formula	case	functional	remark	relative energy of the parent bulk polymorph, referenced to bulk monoclinic P21/c [meV per cation]
slab model of the tetragonal ZrO₂ (112) surface (P42/nmc, free-standing, 8 cation layers)	both surfaces with 1 × (2 Cl in place of one O) per 37 Å² cell each, indexed to a 3.6 Å × 3.6 Å × 5.2 Å cell	LDA on r2SCAN+rVV10 geometries	not checked against measurements	54.7
vacuum-separated HfO₂ (101) slab containing 8 cation planes and constructed from the non-centrosymmetric orthorhombic structure (space group Pca2_1)	[001] polar axis, 1×2 in-plane cell, 3 OH⁻ per 73 Å² cell bound to the positive side, each balanced by one H⁺ bound to the negative side	PBEsol on r2SCAN+rVV10 geometries	not checked against measurements	60.0
a free-standing (010) film of 2 cation layers cut from polar orthorhombic (Pca21) Hf0.5Zr0.5O2	polar axis c, Hf and Zr in alternate planes, with 2 × (O replaced by 2 F) on each face per 27 Å² cell	one-shot HSE06 on r2SCAN+rVV10 orbitals and geometries	not checked against measurements	66.1